Simulation summary

Q: What does DFT (PBE) give for Sc3V3Bi2 (space group Amm2) (at 1 GPa) (remark: doubtful)?
A: The lattice constant a is 4.868 Å, the lattice constant b is 6.183 Å, the lattice constant c is 10.50 Å, the density is 7.417 g/cm³, the mean distance to the nearest neighbour is 2.759 Å and the shortest distance from Sc to its first shell of neighbours is 2.921 Å.

Task: estimate the SevenNet-0 (machine-learned potential) result for NaCuO (space group F-43m, no. 216).
Answer: energy of formation -0.50 eV per atom

Task: estimate the MACE-MPA-0 (machine-learned potential) result for Ta2Si3C5 (space group P3m1, no. 156) (+0.75% uniaxial strain along [0001]).
Answer: volume 11.9 Å³ per atom

Task: estimate the MACE-MPA-0 (machine-learned potential) result for ordered NiGe0.5Si0.5 (space group P21, no. 4).
Answer: shear modulus (Hill average) 44.60 GPa, Young's modulus (Hill average) 122.2 GPa, Poisson's ratio (Hill average) 0.370, longitudinal speed of sound in a polycrystal 5.373 km/s, transverse speed of sound in a polycrystal 2.441 km/s and elastic Debye temperature 356.9 K